- dissociation of adsorbed CF into C* and F* on Rh(211): r2SCAN+rVV10//rev-vdW-DF2 (remark: the same calculation in rev-vdW-DF2 missed its lab check; the slab's lower magnetic state isn't used) E$_a$ from the adsorbed reactant 0.70 eV
- *CH$_3$C(N)CHO → *CH$_3$C(N)CO + *H over Cu(111): optB88-vdW//rev-vdW-DF2 (remark: the same calculation in rev-vdW-DF2 missed its lab check) E$_a$ from the adsorbed reactant 1.12 eV
- CH$_3$C(CH$_2$)NH$_2$(ads) → CH$_3$C(CH$_2$)NH(ads) + H(ads) on NiSi(111) with mixed Ni/Si termination: rev-vdW-DF2 (remark: this method missed its lab check) E$_a$ from the adsorbed reactant 1.23 eV, transition-state energy referenced to the vapor-phase reactant -1.08 eV
- O atom transfer from adsorbed HCO to the Si-terminated NbSi$_2$(10-12) surface, leaving CH*: optB88-vdW//rev-vdW-DF2 (remark: the same calculation in rev-vdW-DF2 missed its lab check) E$_a$ from the adsorbed reactant 0.27 eV
- *CHC(C)O → *CC(C)O + *H over Ru(10-15): r2SCAN+rVV10//rev-vdW-DF2 (remark: the same calculation in rev-vdW-DF2 missed its lab check) E$_a$ from the adsorbed reactant 0.71 eV
- dissociation of surface-bound cyclo[C(CHCH)CHCHCHCH] into cyclo[C(CHC)CHCHCHCH]* and H* on RuAl(100) terminated by Al: optB88-vdW//rev-vdW-DF2 (remark: the same calculation in rev-vdW-DF2 missed its lab check) E$_a$ from the adsorbed reactant 1.07 eV
- the reaction chd* → cyclo[CH2CHCHCHCHCH]* + H* on Mo(321), chd: 1,3-cyclohexadiene: RPBE//rev-vdW-DF2 E$_a$ from the adsorbed reactant 0.82 eV, transition-state energy referenced to the vapor-phase reactant -0.86 eV
- CH$_3$OH* dissociation to CH$_2$OH* + H* over the Ru/Si-terminated CsCl-type RuSi(110) slab: rev-vdW-DF2 (remark: this method missed its lab check) E$_a$ from the adsorbed reactant 1.13 eV, transition-state energy referenced to the vapor-phase reactant 0.54 eV
- H atom transfer from adsorbed CCHCHCHCHC to the Si-terminated C54-TiSi$_2$(111) surface, leaving CCHCHCCHC*: optB88-vdW//rev-vdW-DF2 (remark: the same calculation in rev-vdW-DF2 missed its lab check; the surface itself rearranges; the barrier may be far too high, as the path may not begin at the reactant's lowest pose) E$_a$ from the adsorbed reactant 1.31 eV
- chlorine transfer from SiCl$_2$* to the Sc/Si-terminated ScSi(010) surface (c < a < b axis convention) to give SiCl* and Cl*: RPBE//rev-vdW-DF2 (remark: the barrier may be far too high, as the path may not begin at the reactant's lowest pose; only an estimate, as no saddle converged) E$_a$ from the adsorbed reactant 0.39 eV, transition-state energy referenced to the vapor-phase reactant -1.99 eV
- reaction Mo((CH3)3CNH)(NH)* → Mo((CH3)3CN)(NH)* + H* on Mo/N-terminated β-Mo2N(001): optB88-vdW//rev-vdW-DF2 (remark: the same calculation in rev-vdW-DF2 missed its lab check; the barrier may be too low, as DFT didn't follow the whole path) E$_a$ from the adsorbed reactant 0.79 eV
- the reaction CH2CCH* → CH2CC* + H* on Ir(211): optB88-vdW//rev-vdW-DF2 (remark: the same calculation in rev-vdW-DF2 missed its lab check) E$_a$ from the adsorbed reactant 0.53 eV
- the reaction SiH4* → SiH3* + H* on Co/Si-terminated CoSi(100) precovered with 20.5 Co per nm², 1.17 nm² cell: optB88-vdW//rev-vdW-DF2 (remark: the same calculation in rev-vdW-DF2 missed its lab check on clean surfaces' barriers; it may split as it lands; the barrier may be too low, as DFT didn't follow the whole path) E$_a$ from the adsorbed reactant 0.01 eV
- the reaction CHCHCCH* → CHCHC* + CH* on Al-terminated θ-CuAl2(001): RPBE//rev-vdW-DF2 E$_a$ from the adsorbed reactant 1.38 eV
- F atom transfer from adsorbed SiCl$_2$F to the Si-terminated CoSi$_2$(111) surface, leaving SiCl$_2$*: rev-vdW-DF2 (remark: this method missed its lab check) E$_a$ from the adsorbed reactant 0.59 eV
- surface reaction cyclo[CH$_2$CH$_2$CH$_2$CH$_2$CH$_2$CH](ads) → cyclo[CH$_2$CH$_2$CH$_2$CH$_2$CHCH](ads) + H(ads) on TiN(100) with mixed N/Ti termination: RPBE//rev-vdW-DF2 E$_a$ from the adsorbed reactant 1.25 eV
- I atom transfer from adsorbed SiF$_3$I to the Si-terminated NiSi$_2$(111) surface, leaving SiF$_3$*: RPBE//rev-vdW-DF2 (remark: the reactant is unbound in this method, so this means little) E$_a$ from the adsorbed reactant 0.61 eV
- the reaction CH3NH* → CH2NH* + H* on Ni(111): rev-vdW-DF2 (remark: this method missed its lab check) E$_a$ from the adsorbed reactant 0.69 eV
- reaction Ta(N(CH3)2)3(NH3)* → Ta(HN(CH3)2)(N(CH3)2)2(NH2)* on N-terminated ε-TaN(10-11): RPBE//rev-vdW-DF2 E$_a$ from the adsorbed reactant 0.85 eV
- *CH$_3$N(CH$_2$)CH$_3$ → *CH$_3$N(CH)CH$_3$ + *H over W(110): RPBE//rev-vdW-DF2 E$_a$ from the adsorbed reactant 0.56 eV
- reaction SiCl2SiCl3* → SiCl3* + SiCl2* on Si-terminated tetragonal MoSi2(112) precovered with 7.3 N per nm², cell cross-section 1.24 nm^2: r2SCAN+rVV10//rev-vdW-DF2 (remark: the same calculation in rev-vdW-DF2 missed its lab check on clean surfaces' barriers; the surface itself rearranges; the layer has a lower arrangement that the search missed; may include a further rebuilding of the surface; a lower path, on which other bonds change too, may exist) E$_a$ from the adsorbed reactant 1.41 eV
- the reaction CH3NH2* → CH3NH* + H* on Si-terminated ZrSi2(021) (axes c < a < b): RPBE//rev-vdW-DF2 E$_a$ from the adsorbed reactant 0.87 eV, transition-state energy referenced to the vapor-phase reactant 0.42 eV
- the reaction cyclo[CCCH2CCHCHCHCH]* → cyclo[CCCH2CCCHCHCH]* + H* on Al/Ir-terminated IrAl(110): RPBE//rev-vdW-DF2 E$_a$ from the adsorbed reactant 0.82 eV